We ran GGA-PBE on ordered Hf0.25Ti0.75O2 (Cmmm) and found that its lattice parameter a is 6.622 Å, its lattice constant b is 6.666 Å, its c-axis length is 6.078 Å, its crystallographic density Dx is 5.571 g/cm3, its average nearest-neighbor distance ⟨dNN⟩ is 1.976 Å and its average distance between O and its 3 nearest neighbours is 2.007 Å. When a (11-20) film of ordered Cd0.25Zn0.75S (slab thickness of about 8 Å, surface indexed in the ordered cell) is calculated with PBE+D3, the calculated band-gap energy is 2.28 eV. We ran HSEsol on the (001) facet of rutile (TiO2) (4.5 Å thick film) and found that its electron affinity is 3.55 eV. Experimentally, TiO2 (rutile, P42/mnm) has an electron affinity of 3.9 eV (approximate). We ran GGA-PBE on the B(Si) defect in Li2Si2O5 (P2) (1 of 8 replaced) and found that its energy of substitution is 3.64 eV.